(01-13)-oriented KNO2Sc2 surface (No. 164) by r2SCAN+rVV10 => surface energy γ 1.08 J/m²
(1-11)-oriented Ge2I24Mn13 surface (No. 2) by r2SCAN+U+rVV10 => surface energy γ 0.21 J/m²
(021)-oriented CuHf3InPt2Sn2 surface (No. 44) by r2SCAN (remark: may be polar) => surface energy γ 1.90 J/m²
(103)-oriented ordered Mg0.5Zn1.5NbIr surface (No. 122) by r2SCAN (remark: perhaps lowered by a distortion) => surface energy γ 2.04 J/m²
(102)-oriented AlCaLiN2 surface (No. 14) by r2SCAN => surface energy γ 1.24 J/m²
(107)-oriented Mo2Tc2Ti3 surface (No. 139) by r2SCAN => surface energy γ 2.60 J/m²
(40-41)-oriented N4Ta3W surface (No. 187) by PBEsol => surface energy γ 2.70 J/m²
(001)-oriented Pd2SiZn surface (No. 4) by r2SCAN => surface energy γ 1.19 J/m²
(100)-oriented beta-NaFeO2-type CdGeN2 surface by r2SCAN => surface energy γ 1.48 J/m²
(11-23)-oriented Co8Si3V12Zn surface (No. 166) by r2SCAN => surface energy γ 2.60 J/m²
(11-1)-oriented Cu2HgS2SnTe2 surface (No. 5) by r2SCAN+rVV10 => surface energy γ 0.49 J/m²
Zr3Ir3SiB2 (P-62m), (30-31) surface by r2SCAN => surface energy γ 2.45 J/m²